Calculations on cadmium substituting for aluminum in Rh2O3(II)-type aluminum oxide (1 of 16 replaced) with B1WC yield a theoretical width of the largest electronic gap close to E<sub>F</sub> of 5.128 eV, a theoretical highest occupied to lowest unoccupied eigenvalue gap of 0.893 eV, a M<sub>tot</sub> per cell of 1 Bohr magnetons and a highest spin magnetic moment among all atomic sites of 0.220 Bohr magnetons. In experiments on undoped Al2O3 (α, R-3c), the band gap is 8.8 eV (direct).
Calculations on a neutral hafnium vacancy (site 2 of 3) in monoclinic ordered Hf<sub>0.75</sub>Zr<sub>0.25</sub>SSe (P2/m) (cell size N<sub>atoms</sub> = 24) with r2SCAN+D3(BJ) yield a mean outward NN displacement Δr around the defect of -0.265 Å and a maximum change in position of a host atom of 1.901 Å.
With r2SCAN meta-GGA, we obtain for a monoclinic Ag<sub>2</sub>Ga<sub>2</sub>Zn<sub>3</sub>(100) slab (C2/m) (4.3 Å thick) a work function of 4.28 eV.
With HISS, we obtain for zinc substituting for silicon in tetragonal Co<sub>3</sub>Si (I4/mcm) (1 of 8 replaced) (remark: doubtful: the cells may be in different spin or electronic states, so their differences needn't come from the stated change) an electronic density of states near the Fermi level (within about 0.4 eV) of 0.155 states/eV per atom, a spin polarization near E<sub>F</sub> of 36.23 %, a M<sub>tot</sub> per cell of 37.84 Bohr magnetons and a highest spin magnetic moment among all atomic sites of 1.739 Bohr magnetons.
Calculations on triclinic La<sub>4</sub>P<sub>2</sub>SeSi (P-1) with PET-MAD-S 1.6 (machine-learned potential) yield a θ<sub>D</sub> from the mean sound velocity of 286.7 K.
Calculations on a rhombohedral AgCu<sub>6</sub>(11-20) slab (R-3) (6.8 Å thick) with HSE06 hybrid DFT yield an electronic density of states near the Fermi level (within about 0.2 eV) of 0.247 states/eV per atom.
With r2SCAN meta-GGA, we obtain for In substituting for Al in Sr2AlNbO6 (Fm-3m) (1 in 4) an a-axis length of 7.880 Å, a ⟨d<sub>NN</sub>⟩ (dopant site, 6-fold coordination) of 2.077 Å and a per-atom volume change ΔV/V<sub>0</sub> of 3.595 %.
Calculations on V5Tl (Cmmm) with r2SCAN meta-GGA yield an a-axis length of 4.468 Å, a unit-cell parameter b of 12.46 Å, a c of 3.158 Å, a mass density of 8.672 g cm⁻³, a mean NN distance of 2.511 Å and an average distance d<sub>avg</sub> from V to the 2 nearest atoms of 2.466 Å.
Calculations on a (11-20) surface slab of Rh<sub>2</sub>SrZn (thickness: approx. 11 Å, indexing: ordered cell) with HISS yield a work function of 3.56 eV.
With GGA-PBEsol, we obtain for a neutral silver vacancy (site 1 of 5) in trigonal Ag<sub>5</sub>In<sub>3</sub> (P3m1) (Ag-rich limit, 32-atom supercell) a formation energy of 0.65 eV.
Calculations on a neutral barium vacancy (4-fold site) in orthorhombic AuBa<sub>3</sub>Ga (Fmmm) (relative to the pure elements, supercell of 30 atoms) with GGA-PBEsol yield a formation energy of 1.23 eV.
Calculations on orthorhombic CuNbNi<sub>2</sub> (Pmmn) with GGA-PBEsol yield a volume per atom of 12.2 Å³ per atom.
With r2SCAN+D3(BJ)-ATM, we obtain for neutral interstitial calcium in trigonal Ca<sub>2</sub>CdI<sub>6</sub> (P-31m) (relative to the pure elements, supercell of 27 atoms) (remark: doubtful: it includes the strain energy of another functional's geometry) a formation energy of -0.39 eV.
Calculations on a tetragonal ordered Ba<sub>0.5</sub>Sr<sub>0.5</sub>WO<sub>4</sub>(100) slab (I-4m2) (7.8 Å thick) with HSE06 hybrid DFT yield a surface energy per unit area of 0.28 J m-2.
Calculations on orthorhombic AgLa<sub>4</sub>Pd<sub>3</sub> (Pmm2) with r2SCAN meta-GGA yield an a-axis length of 4.005 Å, a unit-cell parameter b of 4.767 Å and a c of 11.07 Å.
With optB88-vdW, we obtain for a tetragonal Al<sub>5</sub>CuNi<sub>4</sub>(110) slab (P4/mmm) (8.2 Å thick) (remark: doubtful: it includes the strain energy of another functional's geometry) a surface energy per unit area of 1.58 J m-2.